In experiments on ScAlO3 (orthorhombic perovskite, Pnma), the bulk modulus is 232 GPa (298 K). Within MACE-MPA-0 (machine-learned potential), ScAlO₃ (scandium orthoaluminate) (space group #155) is found to have a bulk modulus of 190 GPa. The Ga_Si defect (site 3 of 5) in GeN₈Si₅ (space group #6) (1/10 substitution) was studied in PBEsol, where its substitution energy equals 3.38 eV.